According to GFN1-xTB (tight binding), body-centered cubic Nb (+2% equibiaxial strain in (001), other strain components zero) has an energy relative to the unstrained cell of 11.19 meV/atom and a mean in-plane stress, positive in tension of 3.848 GPa.

At the GGA-PBE level, ScInN₂ (scandium indium nitride) (R3̄m, #166) (at 2 GPa) shows a calculated smallest direct gap of 2.681 eV.

At the GGA-PBEsol level, LiCu₃Al₄O₈ (lithium copper aluminum oxide) (C2, #5) shows a calculated smallest direct gap of 1.428 eV.

At the GW (G₀W₀@PBE) level, HfGeO₄ (Cmmm, #65) shows a calculated smallest direct gap of 3.131 eV.

According to BLYP, Co₃Pd intermetallic (C2/m, #12) has a density of states within about 0.2 eV of the Fermi level of 1.081 states/eV per atom, a mean Fermi velocity of 2.843 10⁵ m/s, a spin polarisation near the Fermi level of -74.66 % and a largest spin moment on one atom of 1.774 μB.

According to GGA-PBE, WCr2N3 (P-6m2) has a density of states within about 0.2 eV of the Fermi level of 0.706 states/eV per atom.

According to GGA-PBE, NiCu₃ intermetallic (Cmmm, #65) (ε_biax = +2.4% in the (100) plane) has a density of states within about 0.2 eV of the Fermi level of 0.518 states/eV per atom, a mean Fermi velocity of 4.883 10⁵ m/s, an energy relative to the unstrained cell of 9.824 meV/atom and a mean in-plane stress, positive in tension of 5.891 GPa.

According to PET-OMat-S (machine-learned potential), MnSnTi2O6 (R3) has a volume of 11.9 Å³/atom.

According to AM05, an isolated sheet of GeSe (biaxial strain ε∥ = +1.5%) has an ionization energy of 4.73 eV.

At the GGA-PBE level, HfNiSi₂ (hafnium nickel silicide) (P4/mmm, #123) (at the lattice parameters of TiNiSi₂) shows a net moment of 0.00 μB/atom.

At the r²SCAN level, BaSrTi₂O₆ (barium strontium titanium oxide) (Amm2, #38) (at the lattice parameters of BaCaTi₂O₆) shows a mean distance to the nearest neighbour of 2.080 Å and a mean distance from the Sr site to its 5 nearest neighbours of 2.705 Å.

At the HSE06@PBE level, zinc-blende AlSb (-3.6% equibiaxial strain in (001), other strain components zero) shows a calculated band gap of 1.56 eV. Experiment gives unstrained AlSb (sphalerite, F-43m) a band gap of 1.6 eV (298 K).

At the PET-OMAD-S (machine-learned potential) level, beta-cristobalite SiO₂ (I4̄2d, #122) (+1% equibiaxial strain in (001), other strain components zero) shows an energy relative to the unstrained cell of 0.419 meV/atom and a mean in-plane stress, positive in tension of 0.451 GPa.

At the GGA-PBE level, Cu3Au-type PtNi₃ (at 6 GPa) shows a net moment of 0.60 μB/atom. In experiments on PtNi3 (Cu3Au type, Pm-3m) at ambient pressure, the saturation moment per atom is 0.415 μB (0 K, ordered state).

According to GGA-PBEsol, zinc-blende SiSn (at 2 GPa) has a volume of 26.1 Å³/atom.

According to PET-OMAD-S (machine-learned potential), NbVSe₅ (niobium vanadium selenide) (Pmn2₁, #31) (remark: doubtful: it relaxed to a cell whose proportions differ from the given one's by over 8%) has a bulk modulus of 20 GPa.

At the PET-OMAD-S (machine-learned potential) level, ScCu₆Al₆ intermetallic (Immm, #71) shows a lowest optical phonon at the zone centre (negative if imaginary) of 87.10 cm⁻¹.

At the PBE+D3(BJ) level, ZrMoTeO₈ (P3m1, #156) shows a lattice constant a of 5.856 Å, a lattice constant c of 6.240 Å, a density of 3.967 g/cm³ and a mean distance to the nearest neighbour of 1.819 Å.

At the GGA-PBEsol level, SrMn₂As₂ (strontium manganese arsenide) (P3̄m1, #164) (spin polarisation off) shows a density of states within about 0.4 eV of the Fermi level of 1.140 states/eV per atom and an energy relative to the ferromagnetic start of 270.2 meV per Mn atom.

According to GGA-PBEsol, TaZrTi₂N₄ (tantalum zirconium titanium nitride) (C2/m, #12) (at the lattice parameters of HfZrTi₂N₄) has a density of states within about 0.2 eV of the Fermi level of 0.418 states/eV per atom.

According to LDA, hcp Mg (P6₃/mmc, #194) (ε_biax = -1.2% in the (112̄0) plane) has a density of states within about 0.2 eV of the Fermi level of 0.384 states/eV per atom and a mean Fermi velocity of 10.25 10⁵ m/s.

At the GGA-PBEsol level, MgHgS₂ (magnesium mercury sulfide) (P4̄m2, #115) (ε_biax = -3.6% in the (001) plane) shows a volume of 23.4 Å³/atom.

At the AM05 level, MgCr₄O₈ (magnesium chromium oxide) (F4̄3m, #216) (AFM stacking of FM (001) layers) shows a largest spin moment on one atom of 2.316 μB.

At the GGA-PBE level, Ge3Si (C2/m) (+0.8% biaxial strain in the (100) plane) shows a calculated band gap of 0.20 eV.

At the HSE06@PBE level, Mo₂S₃Se (P3̄m1, #164) (ε_biax = +3% in the (0001) plane) shows a calculated smallest direct gap of 1.843 eV.

According to GGA-PBE, Pt₂PdTiSi₄ (platinum palladium titanium silicide) (Pm, #6) has a mean distance from the Ti site to its 10 nearest neighbours of 2.702 Å.

At the GGA-PBE level, TaNb₆C₇ (tantalum niobium carbide) (R3̄m, #166) shows a volume of 11.3 Å³/atom.

At the GGA-PBE level, VSi (F-43m) shows an energy of formation of 1.00 eV/atom.

According to PET-MAD-S 1.6+D3(BJ) (machine-learned potential), Ca₂SrSnF₈ (calcium strontium tin fluoride) (P4mm, #99) has a lowest optical phonon at the zone centre (negative if imaginary) of -113.1 cm⁻¹.

According to LDA, ZrNbN₂ (zirconium niobium nitride) (P3m1, #156) (under +0.75% shear between [11̄00] and [0001]) has a mean distance to the nearest neighbour of 2.024 Å, a shortest distance from N to its first shell of neighbours of 1.978 Å and a longest distance from N to its first shell of neighbours of 2.119 Å.

According to GGA-PBEsol, Pd₃Ni₄ intermetallic (R3m, #160) (spin polarisation off) has a calculated band gap of 0.00 eV.

According to GFN1-xTB (tight binding), In₃PAs₂ (I4̄m2, #119) (ε_biax = +3% in the (001) plane) has a lowest optical phonon at the zone centre (negative if imaginary) of 30.62 cm⁻¹.